DFT results

[r2SCAN on r2SCAN+rVV10 geometries] low-cristobalite SiO2 (101) facet terminated by single silanols at 4.9/nm², intact adsorbed Y(MeCp)3, coverage = 0.61/nm2: change in vacuum level on adsorption (after minus before) = -0.22 eV